DFT results

Within r²SCAN, the (130) face of Ca3ZnO (calcium zinc oxide) in Cmcm, No. 63 is found to have a surface energy γ of 0.6 J/m^2. The (01-13) face of Ti3Ta2C4 (titanium tantalum carbide) in P-3m1, No. 164 was studied in r²SCAN, where its surface energy γ equals 2.1 J/m^2.